B6HfV2 (space group P6/mmm) was studied in SevenNet-l3i5 (machine-learned potential), where its bulk modulus equals 277 GPa. Vanadium incorporated on the Ti sublattice (next to 3 C) in CGa2NTi4 (space group P-3m1) (1-in-16 replacement) was studied in HSE06 hybrid DFT (remark: doubtful: it includes the strain energy of another functional's geometry), where its substitution energy equals 0.48 eV.